DFT results

According to HSEsol, AlNaTe2 in Pna21 has a theoretical band gap of 3.2 eV.

According to r2SCAN meta-GGA, BBeTi4 in P4/nbm has a theoretical band gap of 0.0 eV.

At the DFT (PBE) level, Cd3Cl3P in P-3m1 shows a theoretical band gap of 1.9 eV. In experiments on Cd3Cl3P (phase not stated), the optical gap is 2.7 eV (UV-visible absorption).

According to HSE06 hybrid DFT, BF5HNa in Cc has a theoretical band gap of 10.2 eV.

At the r²SCAN+U level, Mn2O4Si in Fddd shows a theoretical band gap of 2.7 eV.

At the r²SCAN+rVV10 level, Cl6DyLiNa2 in R3 (remark: 4f levels left out) shows a theoretical band gap of 5.9 eV.

At the HSE06 hybrid DFT level, BaBe2Sb2 in P-3m1 shows a theoretical band gap of 0.5 eV.

At the r²SCAN+U level, NaO4SrV in P3 shows a theoretical band gap of 4.2 eV.

At the HSE06 hybrid DFT level, KGeTaS5 in P-1 shows a theoretical band gap of 1.6 eV.

According to HSE06 hybrid DFT, Ho(OH)2Cl in P21/m (remark: 4f levels left out) has a theoretical band gap of 6.2 eV.

At the r2SCAN meta-GGA level, CuS2Ta in R3m shows a theoretical band gap of 0.0 eV.

At the DFT (PBE) level, O3-Na3Ni2O6Sb shows a theoretical band gap of 1.5 eV.

According to HSE06 hybrid DFT, PbSr2 in Fm-3m has a theoretical band gap of 0.7 eV.

According to DFT (PBE), CsTbS2 in R-3m (remark: 4f levels left out) has a theoretical band gap of 2.1 eV.

According to HSE06 hybrid DFT, As2BaHgMg in P3m1 has a theoretical band gap of 0.2 eV.

At the PBE0 level, pyrochlore Lu2O7V2 shows a theoretical band gap of 2.8 eV.